Computed values

| crystal | symmetry | case | method | remark | result |
|---|---|---|---|---|---|
| 3C-SiC | No. 216 | La_Si, charge -1, no free-carrier scattering, 1e20 defects/cm³ | r²SCAN + T-matrix and Boltzmann transport | this method missed its lab check on dopants that give free carriers; the defect's scattering is probably a little low | avg. phonon-defect relaxation rate 1/τ_def (f = 2 THz) 4.9 ns⁻¹; avg. phonon-defect relaxation rate 1/τ_def (f = 3 THz) 630 ns⁻¹; avg. phonon-defect relaxation rate 1/τ_def (f = 4 THz) 160 ns⁻¹; avg. phonon-defect relaxation rate 1/τ_def (f = 6 THz) 70 ns⁻¹; avg. phonon-defect relaxation rate 1/τ_def (f = 8 THz) 110 ns⁻¹; avg. phonon-defect relaxation rate 1/τ_def (f = 12 THz) 83 ns⁻¹ |
| beta-Ga2O3 | - | S_O, threefold (two octahedral Ga neighbors) O site, neutral, 1e20 defects/cm³ | PBEsol (partly with r²SCAN force constants) + T-matrix and Boltzmann transport | the same calculation in r2SCAN missed its lab check | avg. phonon-defect relaxation rate 1/τ_def (f = 1.5 THz) 0.47 ns⁻¹; avg. phonon-defect relaxation rate 1/τ_def (f = 2 THz) 2.4 ns⁻¹; avg. phonon-defect relaxation rate 1/τ_def (f = 3 THz) 16 ns⁻¹; avg. phonon-defect relaxation rate 1/τ_def (f = 4 THz) 52 ns⁻¹; avg. phonon-defect relaxation rate 1/τ_def (f = 6 THz) 51 ns⁻¹ |
| rock-salt MgO | - | Sc_Mg, charge +1, no free-carrier scattering, 1e20 defects/cm³ | HSE06 (partly with r²SCAN force constants) + T-matrix and Boltzmann transport | the same calculation in r2SCAN missed its lab check on dopants that give free carriers; the defect's scattering is probably a little low | avg. phonon-defect relaxation rate 1/τ_def (f = 2 THz) 0.062 ns⁻¹; avg. phonon-defect relaxation rate 1/τ_def (f = 3 THz) 0.23 ns⁻¹; avg. phonon-defect relaxation rate 1/τ_def (f = 4 THz) 0.74 ns⁻¹; avg. phonon-defect relaxation rate 1/τ_def (f = 6 THz) 13 ns⁻¹; avg. phonon-defect relaxation rate 1/τ_def (f = 8 THz) 63 ns⁻¹; avg. phonon-defect relaxation rate 1/τ_def (f = 12 THz) 120 ns⁻¹ |
| zinc-blende GaAs | F-43m | interstitial Na, charge +1, no free-carrier scattering, 1e20 defects/cm³ | PBEsol (partly with r²SCAN force constants) + T-matrix and Boltzmann transport | the same calculation in r2SCAN missed its lab check on dopants that give free carriers; the defect's scattering is probably a little low | avg. phonon-defect relaxation rate 1/τ_def (f = 0.5 THz) 0.014 ns⁻¹; avg. phonon-defect relaxation rate 1/τ_def (f = 1 THz) 0.32 ns⁻¹; avg. phonon-defect relaxation rate 1/τ_def (f = 1.5 THz) 3.3 ns⁻¹; avg. phonon-defect relaxation rate 1/τ_def (f = 2 THz) 28 ns⁻¹; avg. phonon-defect relaxation rate 1/τ_def (f = 3 THz) 64 ns⁻¹; avg. phonon-defect relaxation rate 1/τ_def (f = 4 THz) 36 ns⁻¹ |
| diamond (C) | - | N_i, charge -1, no free-carrier scattering, 1e20 defects/cm³ | PBEsol (partly with r²SCAN force constants) + T-matrix and Boltzmann transport | the same calculation in r2SCAN missed its lab check on dopants that give free carriers; from a small supercell, whose images affect the defect strongly | avg. phonon-defect relaxation rate 1/τ_def (f = 4 THz) 0.18 ns⁻¹; avg. phonon-defect relaxation rate 1/τ_def (f = 6 THz) 1.1 ns⁻¹; avg. phonon-defect relaxation rate 1/τ_def (f = 8 THz) 5.9 ns⁻¹; avg. phonon-defect relaxation rate 1/τ_def (f = 12 THz) 62 ns⁻¹; avg. phonon-defect relaxation rate 1/τ_def (f = 16 THz) 110 ns⁻¹; avg. phonon-defect relaxation rate 1/τ_def (f = 24 THz) 89 ns⁻¹ |
| Si-I | - | B_Si, charge -1, no free-carrier scattering, 1e20 defects/cm³ | HSE06 (partly with r²SCAN force constants) + T-matrix and Boltzmann transport | the same calculation in r2SCAN missed its lab check on dopants that give free carriers | avg. phonon-defect relaxation rate 1/τ_def (f = 1 THz) 0.015 ns⁻¹; avg. phonon-defect relaxation rate 1/τ_def (f = 1.5 THz) 0.079 ns⁻¹; avg. phonon-defect relaxation rate 1/τ_def (f = 2 THz) 0.28 ns⁻¹; avg. phonon-defect relaxation rate 1/τ_def (f = 3 THz) 2.3 ns⁻¹; avg. phonon-defect relaxation rate 1/τ_def (f = 4 THz) 18 ns⁻¹; avg. phonon-defect relaxation rate 1/τ_def (f = 6 THz) 77 ns⁻¹ |
| corundum (Al2O3) | - | As_O, charge -1, no free-carrier scattering, 1e20 defects/cm³ | HSE06 (partly with r²SCAN force constants) + T-matrix and Boltzmann transport | the same calculation in r2SCAN missed its lab check on dopants that give free carriers; the defect's scattering is probably a little low | avg. phonon-defect relaxation rate 1/τ_def (f = 2 THz) 3.9 ns⁻¹; avg. phonon-defect relaxation rate 1/τ_def (f = 3 THz) 69 ns⁻¹; avg. phonon-defect relaxation rate 1/τ_def (f = 4 THz) 150 ns⁻¹; avg. phonon-defect relaxation rate 1/τ_def (f = 6 THz) 320 ns⁻¹; avg. phonon-defect relaxation rate 1/τ_def (f = 8 THz) 220 ns⁻¹; avg. phonon-defect relaxation rate 1/τ_def (f = 12 THz) 250 ns⁻¹ |
| wurtzite ZnO | No. 186 | Hf_Zn, charge +2, no free-carrier scattering, 1e20 defects/cm³ | PBEsol (partly with r²SCAN force constants) + T-matrix and Boltzmann transport | the same calculation in r2SCAN missed its lab check on dopants that give free carriers; the defect's scattering is probably a little low; the change in the bonds probably reaches beyond the atoms calculated | avg. phonon-defect relaxation rate 1/τ_def (f = 1.5 THz) 100 ns⁻¹; avg. phonon-defect relaxation rate 1/τ_def (f = 2 THz) 38 ns⁻¹; avg. phonon-defect relaxation rate 1/τ_def (f = 3 THz) 51 ns⁻¹; avg. phonon-defect relaxation rate 1/τ_def (f = 4 THz) 38 ns⁻¹ |
| ZnInGaO4 | No. 160 | Ti_Ga, ordered model, charge +1, no free-carrier scattering, 1e20 defects/cm³ | PBEsol (partly with r²SCAN force constants) + T-matrix and Boltzmann transport | the same calculation in r2SCAN missed its lab check on dopants that give free carriers; the defect's scattering is probably a little low; the real, disordered material conducts heat much less well | avg. phonon-defect relaxation rate 1/τ_def (f = 0.5 THz) 0.0052 ns⁻¹; avg. phonon-defect relaxation rate 1/τ_def (f = 1 THz) 0.071 ns⁻¹; avg. phonon-defect relaxation rate 1/τ_def (f = 1.5 THz) 0.32 ns⁻¹; avg. phonon-defect relaxation rate 1/τ_def (f = 2 THz) 1.1 ns⁻¹; avg. phonon-defect relaxation rate 1/τ_def (f = 3 THz) 20 ns⁻¹; avg. phonon-defect relaxation rate 1/τ_def (f = 4 THz) 16 ns⁻¹ |
| wurtzite AlN | P63mc | As on N's site, charge +2, 2 unpaired electrons, no free-carrier scattering, 1e20 defects/cm³ | HSE06 (partly with r²SCAN force constants) + T-matrix and Boltzmann transport | the same calculation in r2SCAN missed its lab check on dopants that give free carriers; the defect's scattering is probably a little low; leaves out scattering by the defect's spin or reorientation; rough, as its electronic state depends on the k-points | avg. phonon-defect relaxation rate 1/τ_def (f = 2 THz) 22 ns⁻¹; avg. phonon-defect relaxation rate 1/τ_def (f = 3 THz) 320 ns⁻¹; avg. phonon-defect relaxation rate 1/τ_def (f = 4 THz) 400 ns⁻¹; avg. phonon-defect relaxation rate 1/τ_def (f = 6 THz) 160 ns⁻¹; avg. phonon-defect relaxation rate 1/τ_def (f = 8 THz) 180 ns⁻¹; avg. phonon-defect relaxation rate 1/τ_def (f = 12 THz) 190 ns⁻¹ |